Calculations on Mn2Ge [P63/mmc] (shear strain of +4.5% between the [0001] and [11-20] directions) with DFT-LDA yield an electronic DOS in a window of about ±0.2 eV centered on the Fermi energy of 1.116 states/eV per atom, a DOS spin polarization near E_F of -23.15 % and a largest single-site spin moment (m_max) of 2.372 μB.
With DFT (PBEsol), we obtain for LaNi2P2 [I4/mmm] (at 2.5 GPa) an electronic DOS in a window of about ±0.2 eV centered on the Fermi energy of 0.363 states/eV per atom, an intraband plasma frequency ω_p (isotropic average) of 4.072 eV, an in-plane Drude plasma frequency of 3.877 eV, a c-axis Drude plasma frequency of 4.435 eV, a ρ_0λ averaged over transport directions of 14.90 10⁻¹⁶ Ω m² and a basal-plane ρλ of 16.49 10⁻¹⁶ Ω m².
With DFT (r2SCAN), we obtain for TaZnRhAl [F-43m] an electronic DOS in a window of about ±0.2 eV centered on the Fermi energy of 0.533 states/eV per atom, a Fermi-surface average of v_F of 4.007 10⁵ m/s, an intraband plasma frequency ω_p (isotropic average) of 4.280 eV and a ρ_0λ averaged over transport directions of 11.64 10⁻¹⁶ Ω m².
With DFT (PBEsol), we obtain for ZrAuZn4 [P6/mmm] (+1.6% biaxial strain in the (11-20) plane, other dimensions held) an electronic DOS in a window of about ±0.2 eV centered on the Fermi energy of 0.412 states/eV per atom, a total energy per atom referenced to zero strain of 6.815 meV/atom and an average in-plane stress (tensile positive) of 4.146 GPa.
Calculations on Y3TiRu4 [P4/mmm] with TM (remark: doubtful) yield an electronic DOS in a window of about ±0.2 eV centered on the Fermi energy of 0.682 states/eV per atom.
With DFT (r2SCAN), we obtain for Hf3Sn [Pm-3m] (remark: doubtful) an electronic DOS in a window of about ±0.2 eV centered on the Fermi energy of 0.752 states/eV per atom.
Calculations on Ag3Cd [Pm-3m] (at the lattice parameters of Ag3In) with hybrid DFT (HSE06) (remark: doubtful: the k-mesh, or the interpolation on it, may be too coarse) yield an electronic DOS in a window of about ±0.2 eV centered on the Fermi energy of 0.283 states/eV per atom and a Fermi-surface average of v_F of 12.53 10⁵ m/s.
With DFT (PBEsol), we obtain for CsZn2 [Imma] (on the lattice of CsHg2) an electronic DOS in a window of about ±0.2 eV centered on the Fermi energy of 0.546 states/eV per atom.